With HSE06 on r2SCAN geometries, we obtain for substitutional V on the Si site at the C core of the Lomer edge dislocation in CSi [F-43m] (Burgers vector 1/2⟨110⟩, line along ⟨110⟩, glide plane (001), core structure: 5/7 ring, one defect per 12.3 Å of line) (remark: not checked against measurements; the crystal between the cell's cores is strongly sheared) an equilibrium charge state q at the dislocation core for EF = E_VBM + Eg/2 of 0.00 e, a most stable charge state in the bulk with the Fermi level at mid-gap of 1 e, an ε(+1/0) − E_VBM,bulk at the core of 0.67 eV, an ε(0/-1) − E_VBM,bulk at the core of 1.24 eV, a (+1/0) transition level above the bulk valence band maximum for the defect in bulk material of 1.16 eV and a (0/-1) transition level above the bulk valence band maximum for the defect in bulk material of 2.08 eV.
With HSE06 on r2SCAN geometries, we obtain for Ca replacing Ga at a screw-type threading dislocation with a c-type Burgers vector in GaN [P63mc] (b = [0001], u = [0001], lowest-energy core of those found, linear defect density 1/(10.4 Å)) (remark: not checked against measurements) an equilibrium charge state q at the dislocation core for EF = E_VBM + Eg/2 of 0.00 e, a most stable charge state in the bulk with the Fermi level at mid-gap of -1 e, an ε(+1/0) − E_VBM,bulk at the core of 1.59 eV, an ε(0/-1) − E_VBM,bulk at the core of 1.81 eV, a (+1/0) transition level above the bulk valence band maximum for the defect in bulk material of 0.03 eV and a (0/-1) transition level above the bulk valence band maximum for the defect in bulk material of 0.25 eV.
With HSE06 on r2SCAN geometries, we obtain for interstitial O at the Ga core of the perfect 60° dislocation in GaAs [F-43m] (Burgers vector 1/2⟨110⟩, line along ⟨110⟩, glide plane (111), core structure: glide set, with a 5/7 ring and a single period, one defect per 16.0 Å of line) (remark: not checked against measurements) an equilibrium charge state q at the dislocation core for EF = E_VBM + Eg/2 of 0.00 e, a most stable charge state in the bulk with the Fermi level at mid-gap of 0.00 e and a (0/-2) transition level above the bulk valence band maximum for the defect in bulk material of 1.26 eV.
With DD-PBE0 on r2SCAN geometries, we obtain for interstitial Sn in amorphous Si4O5N2 (electron chemical potential at midgap) (remark: not checked against measurements; a learned potential made the glass; no lower charge was tried) an equilibrium charge state of 0.00 e.
With PBEsol on r2SCAN geometries, we obtain for interstitial Rh in amorphous GeO2 (electron chemical potential at midgap) (remark: not checked against measurements; a learned potential made the glass; this method may prefer other sites) an equilibrium charge state of 1 e.
With DFT-r2SCAN, we obtain for an interstitial Pt in OSG (SiCOH) (a quarter of bridging linkages CH2) (electron chemical potential at midgap) (remark: not checked against measurements; the glass is a bond-switching model) an equilibrium charge state of 0.00 e.
Calculations on Ge_i at the Lomer dislocation in Si [Fd-3m] (Burgers vector 1/2⟨110⟩, line along ⟨110⟩, glide plane (001), core structure: 5/7 ring, one defect per 15.4 Å of line) with HSE06 on r2SCAN geometries (remark: not checked against measurements; the crystal between the cell's cores is strongly sheared) yield an equilibrium charge state q at the dislocation core for EF = E_VBM + Eg/2 of 0.00 e, a most stable charge state in the bulk with the Fermi level at mid-gap of 2 e, an ε(0/-1) − E_VBM,bulk at the core of 0.74 eV and a (+2/0) transition level above the bulk valence band maximum for the defect in bulk material of 0.63 eV.
With HSE06 on r2SCAN geometries, we obtain for Ge_In at the P core of the 90° Shockley partial dislocation in InP [F-43m] (Burgers vector 1/6⟨112⟩, line along ⟨110⟩, glide plane (111), core structure: glide set, with the double-period reconstruction, one defect per 16.7 Å of line) (remark: not checked against measurements) an equilibrium charge state q at the dislocation core for EF = E_VBM + Eg/2 of 1 e and a most stable charge state in the bulk with the Fermi level at mid-gap of 1 e.
Calculations on an extra W atom in amorphous Si4O5N2 (Fermi level at mid-gap) with PBEsol on r2SCAN geometries (remark: not checked against measurements; a learned potential made the glass; no lower charge was tried) yield an equilibrium charge state of 0.00 e.